Simulation summary

With PET-OMat-S (machine-learned potential), we obtain for NaCeOsH6 [F-43m] (at 8 GPa) a lowest optical phonon frequency at Γ (imaginary shown as negative) of 141.4 cm-1.

Calculations on RaTiO3 [Pm-3m] with DFT (r2SCAN) yield a lowest optical phonon frequency at Γ (imaginary shown as negative) of -302.5 cm-1, a mean high-frequency relative permittivity of 6.224, a direction-averaged n(0) of 2.495 and a double refraction (n_e − n_o) of 0.000.

With optB88-vdW, we obtain for YHf₂N₃ [#139] a lowest optical phonon frequency at Γ (imaginary shown as negative) of 127.4 cm-1.

With DFT-PBEsol, we obtain for Na₃AgCl₃Br [#221] a lowest optical phonon frequency at Γ (imaginary shown as negative) of 39.08 cm-1, a mean high-frequency relative permittivity of 3.358, a direction-averaged n(0) of 1.833 and a double refraction (n_e − n_o) of 0.000.

Calculations on LaLuCo2Si2 [Imma] (-2.4% uniaxial strain along [100]) with PET-OMat-S (machine-learned potential) yield a lowest optical phonon frequency at Γ (imaginary shown as negative) of 88.48 cm-1.

With DFT (r2SCAN), we obtain for Zr₃SnO [#221] a lowest optical phonon frequency at Γ (imaginary shown as negative) of 54.57 cm-1.

With DFT-PBEsol, we obtain for delafossite AgInO2 [R-3m] a lowest optical phonon frequency at Γ (imaginary shown as negative) of 82.85 cm-1.

With DFT (r2SCAN), we obtain for MgCN₂ [#62] a lowest optical phonon frequency at Γ (imaginary shown as negative) of 113.7 cm-1, an average κ_L at 300 K of 13.42 W m-1 K-1 and an orientation-averaged phonon thermal conductivity at 300 K for isotopically pure material of 13.87 W m-1 K-1.

Calculations on Ru₂NiAl₃ [#65] with DFT (LDA) yield a lowest optical phonon frequency at Γ (imaginary shown as negative) of 148.0 cm-1.

With hybrid DFT (HSE06), we obtain for HfZrMo2Si2 [I4mm] a lowest optical phonon frequency at Γ (imaginary shown as negative) of 118.8 cm-1.

With hybrid DFT (HSE06), we obtain for CaLaPdAu [#216] a lowest optical phonon frequency at Γ (imaginary shown as negative) of 42.91 cm-1.

Calculations on TaNbCu3Al3 [P4mm] with DFT (r2SCAN) yield a lowest optical phonon frequency at Γ (imaginary shown as negative) of 113.4 cm-1.

With DFT-PBEsol, we obtain for Ruddlesden-Popper Ba2ZrO4 [I4/mmm] (-4.5% biaxial strain in the (001) plane) a lowest optical phonon frequency at Γ (imaginary shown as negative) of 93.69 cm-1, a mean high-frequency relative permittivity of 4.612, a direction-averaged n(0) of 2.147 and a double refraction (n_e − n_o) of -0.010.

With MACE-MPA-0 (machine-learned potential), we obtain for Ti₃WPt₂ [#123] a lowest optical phonon frequency at Γ (imaginary shown as negative) of 73.42 cm-1.

With Stillinger-Weber (force field), we obtain for wurtzite CdS [#186] (+1.5% [0001]/[11̄00] shear strain) a lowest optical phonon frequency at Γ (imaginary shown as negative) of 96.39 cm-1.

With rVV10, we obtain for laitakarite (Bi₄Se₃) (under uniaxial strain of -1.5% in the [11̄00] direction) a lowest optical phonon frequency at Γ (imaginary shown as negative) of 25.10 cm-1.